Simulation summary

Task: estimate the rVV10 result for C<sub>6</sub>H<sub>11</sub>NO<sub>5</sub> [P1] (uniaxially strained by +1.5% along [010], zero transverse strain).
Answer: ΔE vs. the undeformed cell 0.289 meV per atom and stress along the uniaxial loading direction (positive for tension) 0.731 GPa

Task: estimate the PET-MAD-S 1.6 (machine-learned potential) result for Nb4GaC2 [R-3m] (-2% uniaxial strain along [11-20]).
Answer: ΔE vs. the undeformed cell 4.924 meV per atom and stress along the uniaxial loading direction (positive for tension) -5.416 GPa

Task: estimate the r2SCAN meta-GGA result for Ca<sub>2</sub>GeS<sub>4</sub> [P2<sub>1</sub>/m] (-1.2% axial strain in the [001] direction).
Answer: ΔE vs. the undeformed cell 0.835 meV per atom and stress along the uniaxial loading direction (positive for tension) -0.897 GPa

Task: estimate the PET-OMat-S (machine-learned potential) result for Ba<sub>3</sub>As<sub>2</sub>Sb [P-62m] ((10-10) plane strained biaxially by -1.2%).
Answer: ΔE vs. the undeformed cell 1.346 meV per atom and half-trace of the in-plane stress tensor (compression negative) -0.476 GPa

Task: estimate the EAM (force field) result for Fe<sub>2</sub>Ni<sub>3</sub>Cu [P4/mmm] ((110) plane strained biaxially by +0.75%).
Answer: ΔE vs. the undeformed cell 0.446 meV per atom and half-trace of the in-plane stress tensor (compression negative) 0.811 GPa

Q: What does GGA-PBEsol give for wurtzite-derived β-CuGaO<sub>2</sub> (-1.6% axial strain in the [001] direction)?
A: The ΔE vs. the undeformed cell is 1.252 meV per atom and the stress along the uniaxial loading direction (positive for tension) is -2.063 GPa.

Task: estimate the SevenNet-l3i5+D3(BJ) (machine-learned potential) result for Cd<sub>5</sub>BeS<sub>3</sub>Te<sub>3</sub> [Cm] ((001) plane strained biaxially by -2.4%).
Answer: ΔE vs. the undeformed cell 5.272 meV per atom and half-trace of the in-plane stress tensor (compression negative) -1.286 GPa

Task: estimate the MACE-MPA-0 (machine-learned potential) result for SmFe2C2 [I4/mmm] (+3% biaxial strain in the (100) plane, other dimensions held).
Answer: ΔE vs. the undeformed cell 23.90 meV per atom and half-trace of the in-plane stress tensor (compression negative) 9.998 GPa

Q: What does r2SCAN meta-GGA give for K<sub>2</sub>AuCuSe<sub>2</sub> [C2/m] ((010) plane strained biaxially by -0.75%)?
A: The ΔE vs. the undeformed cell is 0.740 meV per atom and the half-trace of the in-plane stress tensor (compression negative) is -0.459 GPa.

Task: estimate the GGA-PBEsol result for Li2HgSnS2Te2 [C2] (+1.8% shear strain between [010] and [001]).
Answer: ΔE vs. the undeformed cell 0.510 meV per atom and τ 0.335 GPa

Task: estimate the PET-OMAD-S (machine-learned potential) result for HfNb2Pd15Si3 [Cmmm] (+1.6% uniaxial strain along [010]).
Answer: ΔE vs. the undeformed cell 2.505 meV per atom and stress along the uniaxial loading direction (positive for tension) 3.242 GPa

Q: What does GGA-PBEsol give for Ag4SnSiS2Te4 [Cm] (+1.2% uniaxial strain along [010])?
A: The ΔE vs. the undeformed cell is 0.382 meV per atom and the stress along the uniaxial loading direction (positive for tension) is 0.412 GPa.